With rev-vdW-DF2, we obtain for P in place of one Si atom 3.1 Å below the Si-terminated PtSi(011) surface (axes b < a < c) a vertical offset of P above the highest atoms of the clean substrate of -3.06 Å, a P offset from the lattice site of 0.01 Å, a d_min(P–Pt) of 2.37 Å, a Bader charge on P of 0.22 e and a largest atomic displacement in the host lattice of 0.04 Å.